Within B3LYP-D4/C-PCM with 12 explicit outer waters, [As(C4H2O6)(OH)3]2- (solvent: water) (octahedral, singlet, ligand bound by 2 alcohol O and 1 carboxyl O; ligand, in any protonation state: L-tartrate) is found to have an average As–O_alc distance of 1.889 angstrom, an avg. d(As–O_carboxyl) of 2.030 angstrom, an average As–OH bond length of 1.796 angstrom, a number of solute–outer water hydrogen bonds with the solute as donor of 2 and a H-bond count with outer waters (solute as acceptor) of 10.